Calculated properties

| Compound | Case | Functional | Remark | Result |
|---|---|---|---|---|
| polar o-phase (Pca21) Hf0.5Zr0.5O2 (101) film with 8 layers of metal ions and vacuum on both sides | polar along c, Hf and Zr ordered in alternate layers, after adsorption of 1 HCl on each face of the 37 Å² cell | r²SCAN+rVV10 | not checked against measurements; includes the effect of the field from its faces' net charge; it may have no barrier to the lower form; only metastable | slab energy in excess of the bulk crystal and free HCl at 0 K, divided by the total area of both surfaces 0.972 J/m^2; relative energy (references: bulk monoclinic P21/c and free HCl, 0 K) 317.7 meV per cation; E − E_min (E_min: lowest energy found for this film) 37 meV per cation |
| a free-standing (011) film of 8 cation layers cut from polar orthorhombic (Pca21) ZrO2 | polar axis c, with 1 × (O replaced by NH) on each face per 38 Å² cell | one-shot HSE06 on r²SCAN+rVV10 orbitals and geometries | not checked against measurements; includes the effect of the field from its faces' net charge; it may have no barrier to the lower form; only metastable | surface excess energy per unit area, averaged over the top and bottom surfaces and referenced to the crystal and free NH3 and H2O at 0 K 2.012 J/m^2; relative energy ΔE with the bulk m-phase (P21/c) and isolated NH3 and H2O at 0 K as reference states 656.3 meV per cation |